DFT results

r2SCAN+rVV10 predicts that the reaction [C4H9S]* + Ru(tmm)(CO)3 → [C4H9S]Ru(tmm)(CO)2* + CO (Ru(tmm)(CO)3 = tricarbonyl(trimethylenemethane)ruthenium) at a full inhibitor layer of butanethiol (bound by BuSH + OH* → C4H9S* + H2O; 3.3 per nm²) on amorphous HfO2 with 6.7 OH per nm² (1.19 nm² cell) (remark: an unconfirmed saddle; one patch of a glass that a learned potential made) has a q_Bader of the reacting S atom at the transition state of -0.59 e, a q_Bader of the reacting Ru atom at the transition state of 0.86 e and a q_Bader of the reacting C atom at the transition state of 1.09 e.